hexagonal PrCd2 (P6/mmm) was studied in DFT (PBEsol), where its average DOS within approximately ±0.2 eV of the Fermi level equals 2.034 states/eV per atom, its mean magnitude of the group velocity on the Fermi surface equals 1.378 10⁵ m/s, its degree of spin polarisation around EF equals 79.24 % and its highest spin moment of any atom equals 2.305 μB.

Within hybrid DFT (HSE06), Ge-site B (site 2 of 3) in monoclinic ordered Sn0.4Ge0.6 (C2/m) (site fraction 1/18) is found to have a ΔE_sub of 1.8 eV.

Ge-site Ti in hexagonal Bi2Ge3O9 (P6_3/m) (site fraction 1/6) was studied in r2SCAN+rVV10, where its ΔE_sub equals -4.1 eV.

Within r2SCAN+SOC, Pt-site Ag (6-fold site) in cubic Y6Pt13Ga4 (Im-3m) (site fraction 1/26) is found to have an average DOS within approximately ±0.4 eV of the Fermi level of 0.382 states/eV per atom.